First-principles data

Calculations on Al$_2$BP$_3$ (Imm2) (+2.25% (001) biaxial strain) with PBEsol yield a longest Al bond length in the first coordination shell of 2.387 Å and a strain component in the direction normal to (001) of -1.850 %.
With r2SCAN, we obtain for indium gallium aluminum nitride (InGaAlN$_3$) (Cm) (+0.8% (010) biaxial strain) a longest Al bond length in the first coordination shell of 1.922 Å and a strain component in the direction normal to (010) of -0.453 %.
Calculations on tungsten aluminum oxide (WAlO$_4$) (Cmmm) (+2.4% (010) biaxial strain) with r2SCAN yield a longest Al bond length in the first coordination shell of 1.953 Å and a strain component in the direction normal to (010) of -1.316 %.
With r2SCAN, we obtain for AlIn$_3$P$_3$As (Amm2) (+2.4% (010) biaxial strain) a longest Al bond length in the first coordination shell of 2.539 Å and a strain component in the direction normal to (010) of -1.446 %.